Computed values

the study of adsorption in HSE06+D4 (starting from r²SCAN's structures) predicts that the (001) surface of lutetium zirconium germanide LuZr5Ge4 (P4/m) has an adsorption energy E_ads of CO calculated using HSE06 with the D4 dispersion correction of -4.698 eV.
the study of adsorption in HSE06+D4 (starting from r²SCAN's structures) predicts that the (100) surface of sodium indium aluminum telluride Na2InAlTe4 (I-4) has an adsorption energy E_ads of CO calculated using HSE06 with the D4 dispersion correction of -0.35 eV.
the study of adsorption in HSE06+D4 (starting from r²SCAN's structures) predicts that a (102)-oriented Hg2SnSiP4 surface (I-42m) has an adsorption energy E_ads of CO calculated using HSE06 with the D4 dispersion correction of -0.89 eV.
the study of adsorption in HSE06+D4 (starting from r²SCAN's structures) predicts that a (110)-oriented B2 ScRh surface (Pm-3m) has an adsorption energy E_ads of CO calculated using HSE06 with the D4 dispersion correction of -2.19 eV.
the study of adsorption in HSE06+D4 (starting from r²SCAN's structures) gives the (010) surface of magnesium zinc oxide MgZn3O4 (Pmn21) (slab: large) an adsorption energy E_ads of CO calculated using HSE06 with the D4 dispersion correction of -0.49 eV.
the study of adsorption in HSE06+D4 (starting from r²SCAN's structures) predicts that a (100)-oriented Zn5Te4S surface (Imm2) has an adsorption energy E_ads of CO calculated using HSE06 with the D4 dispersion correction of -0.41 eV.
the study of adsorption in HSE06+D4 (starting from r²SCAN's structures) predicts that the (001) surface of Zr-Mo-Pd compound Zr2MoPd (P4/mmm) has an adsorption energy E_ads of CO calculated using HSE06 with the D4 dispersion correction of -3.43 eV.
the study of adsorption in HSE06+D4 (starting from r²SCAN+rVV10's structures) predicts that the (114) surface of AgIn3As2S2 (P-4m2) has an adsorption energy E_ads of CO calculated using HSE06 with the D4 dispersion correction of -0.37 eV.